Compound	Space group	Case	Theory	Remark	Result
Co3Si	Pmmn	(100) surface, 5.9 Å film	r²SCAN+rVV10	-	surface energy σ 2.1 J m-2
ZrPtIn	F-43m	(110) surface, 6.7 Å film	GGA-PBEsol	-	workfunction 4.0 eV
RuRhCo	I4mm	-	GGA-PBEsol	-	C12 91.17 GPa; C13 216.5 GPa; C33 439.2 GPa; C44 217.2 GPa; largest atomic spin magnetic moment 0.851 Bohr magnetons; Poisson's ratio from the Hill-averaged bulk and shear moduli 0.249
HfTiSi	P31m	point defect Vac(Hf)×, 27-atom cell	AM05	-	mean density of states in a window of roughly ±0.4 eV centred on EF 0.801 states/eV per atom
KS	P-62m	point defect Se(S) (site 1 of 2), 1 in 18	LDA	doubtful: it includes the strain energy of another functional's geometry	substitutional energy 0.3 eV
TaMo3	P4/mmm	point defect Pb(Mo) (site 1 of 4), 1 in 24	GGA-PBEsol	doubtful	substitutional energy 2.9 eV
Cd3Hg2ZnTe6	P1	point defect Vac(Te)× (site 1 of 6), 36-atom cell	MN12-SX	-	computed max. energy gap near EF 1.499 eV; computed energy separation between the highest filled and lowest empty states 1.499 eV
orthorhombic NiGe	Pnma	(001) surface, 11.5 Å film	r²SCAN	-	mean density of states in a window of roughly ±0.2 eV centred on EF 0.428 states/eV per atom
IrB	Pnma	-	r²SCAN	-	mean density of states in a window of roughly ±0.4 eV centred on EF 0.117 states/eV per atom
LuCu2O4	I4_1/a	point defect Vac(O)×, 28-atom cell, from the pure elements	GGA-PBEsol	-	ΔEf 2.2 eV
CaAg2Se2	P-3m1	-	GGA-PBEsol	-	harmonic average of the effective mass of holes over crystal directions 0.196 m_0; G_Hill 24.09 GPa; Young's modulus E in the Hill approximation 63.90 GPa; C11 96.55 GPa; C12 48.69 GPa
SrRuSi3	I4mm	point defect Vac(Ru)×, 25-atom cell	HISS	-	mean density of states in a window of roughly ±0.4 eV centred on EF 0.300 states/eV per atom